Calculated properties

CHCHCHCHC(a) → CHCHCHC(a) + CH(a) on the rhodium (111) surface was studied in rev-vdW-DF2 (remark: this method missed its lab check), where its activation barrier from the adsorbed reactant equals 1.15 eV.

Within RPBE//rev-vdW-DF2, ZnCl* → Zn* + Cl* on Ni(111) is found to have an activation barrier from the adsorbed reactant of 0.56 eV.

Within rev-vdW-DF2, BBr* → B* + Br* on Mo(110) (remark: this method missed its lab check) is found to have an activation barrier from the adsorbed reactant of 0.07 eV.

Within RPBE//rev-vdW-DF2, the reaction Al(CH3CH(CH2)CH3)2(Cp)* → Al(CH3CH(CH2)CH3)(Cp)* + CH3CH(CH2)CH3* on Al/Ni-terminated NiAl(110) (remark: the saddle has no imaginary mode on a rigid slab; the reactant is unbound in this method, so this means little) is found to have an activation barrier from the adsorbed reactant of 0.17 eV.

Within rev-vdW-DF2, the reaction NO* → N* + O* on Mo/Si-terminated tetragonal MoSi2(110) (remark: this method missed its lab check) is found to have an activation barrier from the adsorbed reactant of 0.02 eV.

Within optB88-vdW//rev-vdW-DF2, the reaction CoCl* → Co* + Cl* on Si-terminated CoSi2(111) precovered with 16.1 Si per nm² (periodic surface cell of 1.12 square nanometres) (remark: the same calculation in rev-vdW-DF2 missed its lab check on clean surfaces' barriers) is found to have an activation barrier from the adsorbed reactant of 0.42 eV, a reverse activation barrier from the separately adsorbed products of 0.34 eV and an energy of the transition state less that on the clean surface, both relative to the gas of 0.24 eV.

Within r2SCAN+rVV10//rev-vdW-DF2, *Ti(NH3)I3 → *Ti(NH2)I3 + *H on the N/Ti-terminated TiN(100) facet (remark: the same calculation in rev-vdW-DF2 missed its lab check) is found to have an activation barrier from the adsorbed reactant of 0.52 eV.

Within rev-vdW-DF2, the reaction Pt(MeCp)(CH3)2* → Pt(MeCp)(CH3)* + CH3* on Pt(111) (remark: this method missed its lab check) is found to have an activation barrier from the adsorbed reactant of 0.71 eV.

Within rev-vdW-DF2, CHOH* ⟶ COH* + H* at the Si-terminated (011) facet of IrSi (lattice constants b < a < c) (remark: this method missed its lab check) is found to have an activation barrier from the adsorbed reactant of 1.17 eV.

the reaction RuO(chd)* → Ru(chd)* + O* on Ru(0001) (chd: 1,3-cyclohexadiene) was studied in rev-vdW-DF2 (remark: this method missed its lab check; the barrier may be far too high, as the path may not begin at the reactant's lowest pose), where its activation barrier from the adsorbed reactant equals 0.50 eV.

Within rev-vdW-DF2, W(CH3)3(a) → W(CH3)2(a) + CH3(a) on the tungsten (110) surface (remark: this method missed its lab check) is found to have an activation barrier from the adsorbed reactant of 0.19 eV.

Within optB88-vdW//rev-vdW-DF2, Al(CH3)ClI(ads) → Al(CH3)Cl(ads) + I(ads) on Al-terminated γ-TiAl(110) (remark: the same calculation in rev-vdW-DF2 missed its lab check; the top lies below the separated reactants or products) is found to have an activation barrier from the adsorbed reactant of 0.03 eV and an energy of the transition state relative to the gas-phase reactant of -1.79 eV.

Within rev-vdW-DF2, the elementary step CH2NH2* + * → CH2* + NH2* on Si-terminated NbSi2(10-12) (remark: this method missed its lab check) is found to have an activation barrier from the adsorbed reactant of 1.29 eV.

scission of surface-bound CH3C into surface-bound CH3 and a carbon adatom on Cu(111) was studied in r2SCAN+rVV10//rev-vdW-DF2 (remark: the same calculation in rev-vdW-DF2 missed its lab check), where its activation barrier from the adsorbed reactant equals 2.31 eV.

Within optB88-vdW//rev-vdW-DF2, the reaction SiH3Cl* → SiH2Cl* + H* on Si-terminated C54-TiSi2(111) precovered with 10.3 Cl per nm² (1.36 nm² cell) (remark: the same calculation in rev-vdW-DF2 missed its lab check on clean surfaces' barriers; the surface itself rearranges; the layer rearranges into a lower form than its reference; the layer has a lower arrangement that the search missed; counts from the reactant's rearranged layer; the top may be too high, as its layer is in a higher form than the reactant's; may include a further rebuilding of the surface) is found to have an activation barrier from the adsorbed reactant of 1.45 eV.

Within optB88-vdW//rev-vdW-DF2, Al(CH3)2BrCl_ads → Al(CH3)2Br_ads + Cl_ads on aluminum-terminated Al3Ta(110) (remark: the same calculation in rev-vdW-DF2 missed its lab check; an earlier saddle may be higher) is found to have an activation barrier from the adsorbed reactant of 0.58 eV.

Within RPBE//rev-vdW-DF2, *HCN → *CN + *H over Ir(111) is found to have an activation barrier from the adsorbed reactant of 1.04 eV and an energy of the transition state relative to the gas-phase reactant of 0.37 eV.

the SiClF2* → SiClF* + F* step on the Ni-terminated δ-Ni2Si(100) slab (axes b < a < c) was studied in r2SCAN+rVV10//rev-vdW-DF2 (remark: the same calculation in rev-vdW-DF2 missed its lab check), where its activation barrier from the adsorbed reactant equals 1.12 eV.

Mo(NH)(OH)* → MoO(NH)* + H* on the Mo/N-terminated β-Mo2N(001) surface was studied in r2SCAN+rVV10//rev-vdW-DF2 (remark: the same calculation in rev-vdW-DF2 missed its lab check), where its activation barrier from the adsorbed reactant equals 0.92 eV.

Within RPBE//rev-vdW-DF2, the reaction P(CH3)3* → P(CH3)2* + CH3* on Al-terminated θ-CuAl2(001) is found to have an activation barrier from the adsorbed reactant of 1.74 eV and an energy of the transition state relative to the gas-phase reactant of 1.24 eV.

Within rev-vdW-DF2, the reaction C2H5* → CH3CH* + H* on Si-terminated ZrSi2(021) (axes c < a < b) (remark: this method missed its lab check) is found to have an activation barrier from the adsorbed reactant of 1.04 eV.

the reaction TaH3(Cp)* → TaH2(Cp)* + H* on Si-terminated TaSi2(10-12) was studied in optB88-vdW//rev-vdW-DF2 (remark: the same calculation in rev-vdW-DF2 missed its lab check; the surface itself rearranges), where its activation barrier from the adsorbed reactant equals 0.26 eV.

the reaction Ir(C2H4)2(Cp)* → Ir(C2H4)2* + (Cp)* on Al/Ir-terminated IrAl(110) was studied in optB88-vdW//rev-vdW-DF2 (remark: the same calculation in rev-vdW-DF2 missed its lab check; the path may rise further; a lower path, on which other bonds change too, may exist; only an estimate, as no saddle converged), where its activation barrier from the adsorbed reactant equals 1.57 eV and its energy of the transition state relative to the gas-phase reactant equals 0.86 eV.

the dissociation step *CNH → *NH + *C on the Si-terminated (110) facet of Mo5Si3 was studied in RPBE//rev-vdW-DF2, where its activation barrier from the adsorbed reactant equals 1.58 eV.

Within optB88-vdW//rev-vdW-DF2, the reaction SiI2CH2CHCH2* → SiICH2CHCH2* + I* on Ni/Si-terminated NiSi(010) (axes b < a < c) (remark: the same calculation in rev-vdW-DF2 missed its lab check) is found to have an activation barrier from the adsorbed reactant of 0.23 eV.

Within optB88-vdW//rev-vdW-DF2, SiH3CH3* dissociation into SiH2CH3* + H* on ScSi(010) (Sc/Si termination, c < a < b setting) (remark: the same calculation in rev-vdW-DF2 missed its lab check) is found to have an activation barrier from the adsorbed reactant of 0.20 eV and an energy of the transition state relative to the gas-phase reactant of -0.93 eV.

*CH3C(CH2)CH2 → *CH3C(CH)CH2 + *H on the Al/Rh-terminated RhAl(110) facet was studied in r2SCAN+rVV10//rev-vdW-DF2 (remark: the same calculation in rev-vdW-DF2 missed its lab check), where its activation barrier from the adsorbed reactant equals 0.78 eV.

Within optB88-vdW//rev-vdW-DF2, *Al(CH3)2Cl2 → *Al(CH3)2Cl + *Cl on the Al/Sc-terminated Al3Sc(111) facet (remark: the same calculation in rev-vdW-DF2 missed its lab check) is found to have an activation barrier from the adsorbed reactant of 0.12 eV.

Within optB88-vdW//rev-vdW-DF2, the reaction SiCl3F* → SiCl3* + F* on Ru/Si-terminated CsCl-type RuSi(110) (remark: the same calculation in rev-vdW-DF2 missed its lab check; the path may rise further; only an estimate, as no saddle converged) is found to have an activation barrier from the adsorbed reactant of 0.83 eV and an energy of the transition state relative to the gas-phase reactant of 0.34 eV.

the reaction CHCHCHCHCCH* → CHCHCH* + CHCCH* on Si-terminated PtSi(011) (axes b < a < c) was studied in rev-vdW-DF2 (remark: this method missed its lab check), where its activation barrier from the adsorbed reactant equals 1.44 eV.

Within RPBE//rev-vdW-DF2, the splitting of surface-bound BO into adsorbed boron and oxygen atoms on Si-terminated NiSi2(111) is found to have an activation barrier from the adsorbed reactant of 2.18 eV.